At the B3LYP-D4/C-PCM level, the transition state in the aqueous cleavage of the Hf-O bond of Hf(OH)3-OY(OH)2(H2O) (a cluster model of doped or mixed HfO2) by water (3 further explicit waters, in pure water, hydrolysis; at this point: Hf-O breaks) shows a Hf-O distance (bond to the leaving group) of 2.684 Å and a magnitude of the imaginary frequency of 77 cm-1.
According to ωB97X-D3(BJ), the exit-channel complex of the gas-phase Hf(CH3O)(CH3)3 + Al(CH3)3 → Hf(CH3)4 + Al(CH3O)(CH3)2 ligand exchange (spin singlet) has a Hf-O distance (bond that the reaction breaks) of 2.09 Å, a Hf-O Mayer bond order (bond that the reaction breaks) of 0.60, a Al-C distance (bond that the reaction breaks) of 4.25 Å, a Al-C Mayer bond order (bond that the reaction breaks) of 0.00, a Hf-C distance (bond that the reaction forms) of 2.22 Å and a Hf-C Mayer bond order (bond that the reaction forms) of 1.07.
According to B3LYP-D4/C-PCM, the first transition state in the aqueous cleavage of the Hf-O bond of Hf(OH)3-OHf(OH)3 (a cluster model of HfO2) by HF2⁻ (3 further explicit waters, etchant at 1 mol/L, a path on which the metal first binds the new group; at this point: Hf-F forms and H transfer) has a Hf-O distance (bond to the leaving group) of 2.200 Å, a magnitude of the imaginary frequency of 64 cm-1, a Hf-F distance (forming bond) of 3.070 Å and an angle between the forming bond and the bond to the leaving group of 108 degrees.
According to B3LYP-D4/C-PCM, the first intermediate species in the splitting of the Hf–O linkage of Hf(OH)F2–OHf(OH)3 (a molecular cluster model of HfO2) by H3PO4 attack in water (3 further explicit waters, etchant at 1 mol/L, a path on which the metal first binds the new group; at this point: with the bond whole and a new group other than water on the metal) has a Hf-O distance (bond to the leaving group) of 2.162 Å.
At the B3LYP-D4/C-PCM level, the third transition state in the aqueous cleavage of the Hf-O bond of HfF3-OSi(OH)3 (a cluster model of a silicate of Hf) by F⁻ (3 further explicit waters, etchant at 1 mol/L, a path on which the metal first binds the new group; at this point: Hf-O breaks) shows a Hf-O distance (bond to the leaving group) of 2.838 Å and a magnitude of the imaginary frequency of 105 cm-1.